DFT results

Gd-substituted polar orthorhombic HfO2 with Gd on 6.25% of cation sites and 1.56% of the O sites vacant to compensate it, (111) film, +3% biaxial strain, one Hf30Gd2O63 SQS by r²SCAN+rVV10 (remark: not checked against measurements) => cell length a 5.317 Å, b-axis lattice constant 5.107 Å, unit-cell parameter c 5.121 Å
silicon (100) surface, 2×1 dimer reconstruction, with one hydrogen atom on each dimer atom, reaction Si-H* + Hf(MeCp)2Me2 → Si-Me* + HfH(MeCp)2Me (Hf(MeCp)2Me2 = dimethylbis(methylcyclopentadienyl)hafnium), supercell area of 1.18 nm² by ωB97M-V//r²SCAN+rVV10 (remark: r2SCAN+rVV10 missed its lab check on barriers) => ETS relative to the separated reactants 0.50 eV
amorphous SiO2 after drying, with exposed, strained Si and a free OH coverage of 1.4 per nm², reaction [C6H5N]H* + MoO2Cl2 → [C6H5N]MoO2Cl* + HCl at a full inhibitor layer of aniline (bound by aniline → C6H6N* + H*; 1.4 per nm²), less one molecule per cell,, at a gas pressure of 10 Pa, in a 1.45 nm² simulation cell by transition-state theory on rev-vdW-DF2//r²SCAN+rVV10 (remark: not checked against measurements; one patch of a glass that a learned potential made; the slab has a lower form; with estimated vibrations) => log10 of the net rate per site in s⁻¹ at 250 °C, for this reaction in the absence of competing ones -7.4, log10 of the net rate per site in s⁻¹ at 400 °C, for this reaction in the absence of competing ones -5.8, log10 of the net rate per site in s⁻¹ at 550 °C, for this reaction in the absence of competing ones -4.8
polar o-phase (Pca21) ZrO2 (001) film with 6 layers of metal ions and vacuum on both sides, NH-for-O substitution on both sides, 2 per side per 27 Å² cell, polar c-axis, sides named by the as-cut polarization direction by r²SCAN+rVV10 (remark: not checked against measurements; the film left that phase as it relaxed, and what it became depends on the search) => effective coordination number (ECoN) of cation layer 1 from the positive polar face 4.9, effective coordination number (ECoN) of cation layer 2 from the positive polar face 6.4, effective coordination number (ECoN) of cation layer 3 from the positive polar face 6.6, effective coordination number (ECoN) of cation layer 4 from the positive polar face 6.6, effective coordination number (ECoN) of cation layer 5 from the positive polar face 6.4, effective coordination number (ECoN) of cation layer 6 from the positive polar face 4.9
Ta/N co-doped CaTiO3 perovskite (1 Ta replacing Ti and 1 N replacing O per 8 f.u.), most stable configuration found, fully relaxed, P1 symmetry, pseudocubic a ≤ b ≤ c by r²SCAN+rVV10 (remark: not checked against measurements; functionals disagree on how polar it is; the cell is polar, so this may be a frozen ferroelectric's response; includes local shifts around the defects) => P_ionic from formal oxidation states 6.4 μC/cm²
gas-phase reaction Fe(allyl)2 → Fe(allyl) + allyl by a collision-limit estimate on CCSD(T)//PBE0-D3(BJ) (remark: not checked against measurements; a ground state's spin is unsure; a large T1 diagnostic; the program warned about an electronic state) => maximum possible log10 k∞ at 200 °C, k∞ in s⁻¹ -19.9, maximum possible log10 k∞ at 300 °C, k∞ in s⁻¹ -12.9, maximum possible log10 k∞ at 400 °C, k∞ in s⁻¹ -8.1
gas-phase dissociation SiMe3(SMe) → SiMe3 + SMe by ωB97M-V//ωB97X-D3(BJ) (remark: not checked against measurements) => bond strength (BDE, 0 K) 3.92 eV
restructured amorphous InGaZnO4 bearing OH groups, of which 3.4 per nm² have been replaced with fluorine, removal of one surface atom as GaF3(g), cell area 1.16 nm² by rev-vdW-DF2//r²SCAN+rVV10 (remark: not checked against measurements; an upper bound; one patch of a glass that a learned potential made) => lowest removal energy found among the sites, with any ligands supplied by the surface 5.83 eV
bcc Mo asymmetric Σ27 35.4° (1 -4 1)/(-11 -4 5) grain boundary with interstitial C, MLFF-screened site, rank 43 out of 67 counting from the most stable, areal solute concentration 0.79 atoms/nm² by r²SCAN => minimum C–Mo separation 2.06 Å, net atomic charge of the C solute from Bader analysis -1.47 e, Voronoi volume of the C solute 10.0 Å^3
HNMe2 adsorbed on 4H-SiC(0001), with one OH on each top Si atom, 1.02 intact molecules per nm² by r²SCAN+rVV10 (remark: an idealized termination) => E_def,surf 0.48 eV, deformation energy of the adsorbate 0.01 eV, interaction energy of the deformed adsorbate and surface -1.14 eV, change in nonlocal dispersion energy on adsorption -0.23 eV
TaC(001)/monoclinic HfO2(001)/TaC(001), Ta atom (bonded to 5 C at 2.16 to 2.29 Å and 1 Hf at 3.08 Å; in the electrode's outer plane) in a stack by r²SCAN (remark: one small model of the interface) => net atomic charge of Ta from Bader analysis of the ground state 1.66 e
gaseous TiCl3I, name: trichloroiodotitanium by ωB97M-V//ωB97X-D3(BJ) => contribution of iodine 5p atomic orbitals to the molecular orbital that loses an electron on vertical ionization 85 %, contribution of chlorine 3p atomic orbitals to the molecular orbital that loses an electron on vertical ionization 10 %, contribution of titanium 3d atomic orbitals to the molecular orbital that loses an electron on vertical ionization 5 %, r_rms of the orbital vacated on vertical ionisation 1.8 Å
the reaction SiIN(C(CH3)(NCH(CH3)2))(CH(CH3)2)* → iPr-amd* + SiI* on Si-terminated CoSi2(111), iPr-amd: N,N'-diisopropylacetamidinate by harmonic transition-state theory on rev-vdW-DF2 (remark: this method missed its lab check on barriers) => 200 °C forward rate constant, log10(k/s⁻¹) -0.2, 300 °C forward rate constant, log10(k/s⁻¹) 2.0, 400 °C forward rate constant, log10(k/s⁻¹) 3.6, log10 of the site-normalized backward rate constant in s⁻¹ at unit coverages, 300 °C 2.7
neutral hydrolysis of the B-F bond of [BF3-F]⁻ in water, +3 explicit H2O, pure H2O, direct, no adduct by B3LYP-D4/C-PCM (remark: this method missed its lab check) => Gibbs free energy increase at 25 °C between the two points that define the ωB97M-V barrier 137.2 kJ/mol
clean monoclinic HfO2(001) surface, Cl atom (bonded to 2 Hf of the surface) of reacted SiMe3Cl (split into C3H9Si (on O) and Cl (on Hf)), surface coverage 0.95 nm⁻² by PBEsol ΔSCF on r²SCAN+rVV10 geometries (remark: its lab check passed, but had no case like this; the surface is metastable, as it has a lower form; other products may be lower) => EB(Cl 2p3/2) (adsorbate-free surface E_vac = 0, calibrated to one experimental line) 204.37 eV
bare Si0.5Ge0.5(100), with buckled dimers (p(2×2)), etch step (*Ge)2(*SiBr)GeBr → (*Ge)2GeBr2 + *Si (Br moving from its neighbour; once the site has reacted with 1 Br2), cell area 1.22 nm² by rev-vdW-DF2//r²SCAN+rVV10 (remark: not checked against measurements; one random arrangement of the alloy; other bonds change too; the product isn't quite the equation's) => reaction energy 0.28 eV
gas-phase reaction Hf(OMe)3(OEt) → HfH(OMe)3 + MeCHO by ωB97M-V => modulus of the imaginary harmonic frequency of the transition structure 81 cm-1, TS C-H bond distance (cleaving bond) 2.162 Å, TS Hf-O bond distance (cleaving bond) 2.392 Å, Hf···H separation in the TS structure for the nascent bond 1.901 Å
CCN(ads) → C2(ads) + N(ads) on Si-terminated Mo3Si(110) by optB88-vdW//rev-vdW-DF2 (remark: not checked against measurements) => reaction energy relative to isolated adsorbed species, without coadsorbate interactions -0.05 eV
T-phase (P42/nmc) Hf0.5Zr0.5O2 (001) film with 6 layers of metal ions and vacuum on both sides, Miller indices referred to a 3.6 × 3.6 × 5.2 Å cell, alternating Hf and Zr planes, clean surface by r²SCAN+rVV10 (remark: the same calculation in HSE06 missed its lab check; the k-mesh can miss a band edge) => ionisation energy from the bulk band edge (mean of both faces) 8.22 eV
dissociation of adsorbed CH3CH2CH2CH2 into adsorbed CH3CH2CH2CH and H on the Al/Ni-terminated NiAl(110) surface by RPBE//rev-vdW-DF2 (remark: not checked against measurements) => reaction energy relative to isolated adsorbed species, without coadsorbate interactions 0.41 eV
CoSi (P213), free-standing 0.78 nm diameter [100] nanowire, 20 atoms per repeat, as Co10Si10 by r²SCAN (remark: magnetic here, unlike the bulk, perhaps spuriously) => mean relative bond-length change Δd/d0 on relaxing the ideal bulk-truncated structure -1.5 %, maximum wire width measured from nucleus to nucleus 6.6 Å
aqueous half-reaction [SbOCl2(OH)3]²⁻ + 2 H⁺ + 2 e⁻ ⇌ [SbCl2(OH)3]²⁻ + H2O by ωB97M-V/SMD//B3LYP-D4 with no outer waters (remark: this method missed its lab check; the method's mean absolute error on like measurements is 0.49 V) => standard potential E° vs. SHE 0.96 V
gas-phase dissociative ionization e⁻ + nPrCOOH → CH3CH2CH2CO2⁺ (as loosely held pieces) + H + 2 e⁻, parent molecule: butyric acid by ωB97M-V//ωB97X-D3(BJ) => reaction threshold energy from thermochemistry at 0 K 10.86 eV
dissociation of adsorbed AlBrCl2 into adsorbed AlCl2 and an adsorbed Br atom on Al-terminated γ-TiAl(110) by rev-vdW-DF2 (remark: this method missed its lab check) => activation energy from the adsorbed reactant 0.13 eV, apparent activation barrier, referenced to the gas-phase reactant -1.91 eV
one Mg atom on free-standing monolayer 1H-WSe2 with one Se vacancy in the upper face by RPBE on r²SCAN+rVV10 geometries (remark: the same calculation in r2SCAN+rVV10 missed its lab check; the top is a crossing of two electronic states) => transition-state energy for penetration relative to the free atom 4.00 eV, energy of the penetration transition state referenced to the adatom on the pristine sheet 3.94 eV
H/Ru(0001) with 15.9 H atoms nm⁻² adsorbed on the originally clean surface, reaction H(g) → H(surface), cell area 0.76 nm² by rev-vdW-DF2//r²SCAN+rVV10 (remark: r2SCAN+rVV10 missed its lab check) => mean reaction energy between zero coverage and this coverage -2.98 eV
reaction Ni(iPr-dad)* → Ni(CH3CH(CH3)NCHCHNC(CH3)CH3)* + H* on Ni(111), iPr-dad: 1,4-diisopropyl-1,4-diazabutadiene by optB88-vdW//rev-vdW-DF2 (remark: the same calculation in rev-vdW-DF2 missed its lab check) => activation energy from the adsorbed reactant 0.64 eV
a single Cu adatom on Cu(100) under 3% of biaxial tension by r²SCAN+rVV10 (remark: not checked against measurements) => Ea for hopping along the fast-diffusion direction 0.687 eV, Ea (exchange mechanism, adatom with surface atom) 0.623 eV
gas-phase dissociation SnMe3(OAc)⁻ (rearranged) → SnMe2(OAc) + CH3⁻ by ωB97M-V//ωB97X-D3(BJ) (remark: not checked against measurements; the ion is at best metastable) => dissociation energy at 0 K 2.86 eV
gas-phase dissociative ionization e⁻ + AsH2(NEtMe) → AsH(NEtMe)⁺ + H + 2 e⁻ by ωB97M-V//ωB97X-D3(BJ) (remark: not checked against measurements) => reaction threshold energy from thermochemistry at 0 K 9.48 eV
cubic Ir (Fm-3m), (223) surface, vicinal to (111), no surface reconstruction by r²SCAN+rVV10 on rescaled PBEsol geometries (remark: not checked against measurements) => surface energy γ 3.20 J m-2
reaction [Cu(H2O)6]²⁺ + C6H4N3⁻ ⇌ [Cu(C6H4N3)(H2O)4]⁺ + 2 H2O in aqueous solution, ligand, in any protonation state: benzotriazole by PBE0-D3(BJ)/SMD//B3LYP-D4 with no outer waters (remark: the same calculation in ωB97M-V/SMD missed its lab check; the method's mean absolute error on like measurements is 8.8 log units) => log stability constant (log₁₀ K) at 25 °C 13.3